## Y3Rh9Sn3Si2 (space group P-62m), lutetium substitutional on yttrium, 1 in 6
HSE06 results
DOS within ~0.4 eV of EF: 0.188 states/eV per atom

## Ta3Mo5 (space group I4mm)
HISS results
DOS within ~0.4 eV of EF: 0.427 states/eV per atom

## SrZn2Al6 (space group P4/mmm), neutral Zn vacancy, 36-atom cell
HSE06 results
DOS within ~0.4 eV of EF: 0.356 states/eV per atom

## Ag2PO4 (space group I4/mmm)
HSE06 results
DOS within ~0.4 eV of EF: 0.324 states/eV per atom

## InBP2 (space group P3m1)
HSE03 results
DOS within ~0.4 eV of EF: 0.067 states/eV per atom

## Sc2Pd9Te (space group P4/mmm), phosphorus substitutional on tellurium, 1 in 4
PBEsol results
DOS within ~0.4 eV of EF: 0.500 states/eV per atom

## HfCrAl6 (space group P4/mmm)
PBEsol results
DOS within ~0.4 eV of EF: 0.423 states/eV per atom
spin polarization ratio near the Fermi energy: 4.66 %
max. atomic spin moment ms: 1.921 μ_B

## Zr3Sn (space group Pmmn)
PBEsol results
DOS within ~0.4 eV of EF: 0.928 states/eV per atom

## Ti3InN2 (space group P63/mmc), neutral Ti-on-In antisite, 48-atom cell
v2-sregTM results
DOS within ~0.4 eV of EF: 0.549 states/eV per atom

## AgCu6 (space group I4/mmm), Au substituting for Ag, 1 in 5
LDA results
DOS within ~0.4 eV of EF: 0.283 states/eV per atom

## RhPtPdSn (space group Pmmm)
HSE03 results
DOS within ~0.4 eV of EF: 0.644 states/eV per atom

## Ti3V2C5 (space group C2/m), neutral V vacancy, 30-atom cell
r2SCAN results
DOS within ~0.4 eV of EF: 0.300 states/eV per atom